{"formula": "Pr6Fe13Ge", "sg": "I4/mcm", "xc": "DFT (r2SCAN)", "formation enthalpy [eV/atom]": -0.08}
{"formula": "ScRuP", "sg": "#189", "xc": "DFT (r2SCAN)", "formation enthalpy [eV/atom]": -1.29}
{"formula": "KMnCrCl6", "sg": "#146", "xc": "DFT (PBE)", "formation enthalpy [eV/atom]": -1.27}
{"formula": "LaMn2TaO6", "sg": "#86", "xc": "DFT (r2SCAN)", "formation enthalpy [eV/atom]": -2.86}
{"formula": "CsTlAg2Se2", "sg": "#99", "xc": "r2SCAN+rVV10", "formation enthalpy [eV/atom]": -0.57}
{"formula": "U2CAs", "sg": "#166", "xc": "DFT (r2SCAN)", "formation enthalpy [eV/atom]": -0.61}
{"formula": "NaMo3S6", "sg": "P6322", "xc": "r2SCAN+rVV10", "formation enthalpy [eV/atom]": -0.97}
{"formula": "Y2BrCl5", "sg": "Cm", "xc": "r2SCAN+rVV10", "formation enthalpy [eV/atom]": -2.59}
{"formula": "Rb4IBr3", "sg": "Pm-3m", "xc": "rev-vdW-DF2", "formation enthalpy [eV/atom]": -1.72}
{"formula": "Ti9Mo3Si4B2", "sg": "#189", "xc": "DFT (r2SCAN)", "formation enthalpy [eV/atom]": -0.64}
{"formula": "La3Au4Ge4", "sg": "Immm", "xc": "DFT (r2SCAN)", "formation enthalpy [eV/atom]": -0.83}
{"formula": "Sc3Zr2Ru2Al3", "sg": "#139", "xc": "DFT (r2SCAN)", "formation enthalpy [eV/atom]": -0.51}
{"formula": "SrAgAs", "sg": "#194", "xc": "hybrid DFT (HSE06)", "formation enthalpy [eV/atom]": -0.89}
{"formula": "CuZn3", "sg": "#166", "expt.": "CuZn3 (phase not stated): formation enthalpy = -33.5 kJ/mol (298 K)", "xc": "DFT (r2SCAN)", "formation enthalpy [eV/atom]": -0.01}
{"formula": "AgGaP2Se6", "sg": "#163", "xc": "DFT (r2SCAN)", "formation enthalpy [eV/atom]": -0.28}
{"formula": "Li2Ba2YN3", "sg": "#156", "xc": "rev-vdW-DF2", "formation enthalpy [eV/atom]": -0.80}
{"formula": "KCrNbF6", "sg": "I-4m2", "xc": "r2SCAN+U", "formation enthalpy [eV/atom]": -2.87}
{"formula": "NaTlTa2O6", "sg": "R-3", "xc": "DFT (r2SCAN)", "formation enthalpy [eV/atom]": -2.66}
{"formula": "Hg2AuSe2F", "sg": "#12", "xc": "r2SCAN+D4", "formation enthalpy [eV/atom]": -0.53}
{"formula": "TlBa2SbO6", "sg": "#225", "xc": "DFT (PBE)", "formation enthalpy [eV/atom]": -1.84}
{"formula": "K4CuFeS4", "sg": "I222", "xc": "DFT (r2SCAN)", "formation enthalpy [eV/atom]": -1.10}
{"formula": "Ba2CoSbO6", "sg": "#15", "xc": "PBE+U", "formation enthalpy [eV/atom]": -2.19}
{"formula": "Ba2LaTaO6", "sg": "#225", "xc": "hybrid DFT (HSE06)", "formation enthalpy [eV/atom]": -3.17}
{"formula": "Ca5Pd2N6", "sg": "#139", "xc": "DFT (PBE)", "formation enthalpy [eV/atom]": -0.48}
{"formula": "BaMgTiO4", "sg": "#9", "xc": "DFT (PBE)", "formation enthalpy [eV/atom]": -2.95}
{"formula": "VTcCl6", "sg": "#157", "xc": "r2SCAN+U", "formation enthalpy [eV/atom]": -1.25}
{"formula": "Cu2Mg3O4Cl2", "sg": "#139", "xc": "DFT (r2SCAN)", "formation enthalpy [eV/atom]": -1.62}
{"formula": "bismuth metasilicate", "sg": "#5", "case": "nonmagnetic calculation", "xc": "DFT (r2SCAN)", "formation enthalpy [eV/atom]": -1.95}
{"formula": "BaYbY2O5", "sg": "Cmcm", "xc": "DFT (PBE)", "formation enthalpy [eV/atom]": -3.15}
{"formula": "RbBaGaBi2", "sg": "#12", "xc": "DFT (r2SCAN)", "formation enthalpy [eV/atom]": -0.66}
{"formula": "MgNi2Se4", "sg": "#12", "xc": "r2SCAN+rVV10", "formation enthalpy [eV/atom]": -0.55}
{"formula": "Ba7O2(O2)5", "sg": "#107", "xc": "DFT (r2SCAN)", "formation enthalpy [eV/atom]": -2.21}